{"compound": "Nb1 Si6 Ta2", "space_group": "C222", "method": "revTPSS", "volume per atom [Å3/atom]": 14.3}
{"compound": "O6 Pb2 Sn1 Ti1", "space_group": "P4/mmm", "method": "DFT-PBEsol", "volume per atom [Å3/atom]": 12.8}
{"compound": "Br4 Cl2 Rb2 Sn1", "space_group": "I4/mmm", "method": "DFT (r2SCAN)", "volume per atom [Å3/atom]": 32.7}
{"compound": "Hf4 Nb1", "space_group": "P-3m1", "system": "at 2 GPa", "method": "PET-OMat-S (machine-learned potential)", "volume per atom [Å3/atom]": 21.4}
{"compound": "Ca2HgSb", "space_group": "Fm-3m", "system": "+2% biaxial strain in the (111) plane", "method": "DFT-PBEsol", "volume per atom [Å3/atom]": 27.6}
{"compound": "Ga7P6As", "space_group": "Imm2", "method": "MACE-MPA-0 (machine-learned potential)", "volume per atom [Å3/atom]": 21.2}
{"compound": "Fe2 Ni3 Pt3", "space_group": "P4mm", "system": "(001) biaxial strain, ε = -1.5%", "method": "EAM (force field)", "volume per atom [Å3/atom]": 12.2}
{"compound": "Au2 Li1 Mn1", "space_group": "Fm-3m", "system": "at 2 GPa", "method": "LAK", "volume per atom [Å3/atom]": 16.6}
{"compound": "H4 In1 Rb1", "space_group": "I-4m2", "method": "DFT-PBE", "volume per atom [Å3/atom]": 19.9}
{"compound": "Ga4 Pd4 Sr1 Zr1", "space_group": "P4mm", "system": "(001) biaxial strain, ε = -1.5%", "method": "DFT-PBE", "volume per atom [Å3/atom]": 18.7}
{"compound": "O8 Sc1 Ta2 Y1", "space_group": "P2", "method": "DFT-PBEsol", "volume per atom [Å3/atom]": 12.1}
{"compound": "L12 PtNi3", "space_group": "Pm-3m", "method": "DFT-PBEsol", "volume per atom [Å3/atom]": 11.7}